{"formula": "ScCoC2", "sg": "Cc, monoclinic", "xc": "r2SCAN meta-GGA", "ρ [g/cm^3]": 4.95, "atomisation energy per atom [eV/atom]": 6.31, "DOS at E_F [per eV per atom]": 0.352}
{"formula": "CsTaI6", "sg": "C2/c, monoclinic", "xc": "r2SCAN+rVV10", "ρ [g/cm^3]": 5.52, "atomisation energy per atom [eV/atom]": 3.11}
{"formula": "AgNbO3", "sg": "Im-3", "xc": "r2SCAN meta-GGA", "ρ [g/cm^3]": 6.82, "E_compound − E_competing phases [meV/atom]": 24, "atomisation energy per atom [eV/atom]": 5.64, "expt.": "AgNbO3 (phase not stated): density 6.8 g/cm³ (theoretical (X-ray) density)"}
{"formula": "Pb2HgO2I2", "sg": "C2/m, monoclinic", "xc": "r2SCAN meta-GGA", "ρ [g/cm^3]": 8.00, "E_compound − E_competing phases [meV/atom]": -19, "atomisation energy per atom [eV/atom]": 2.93}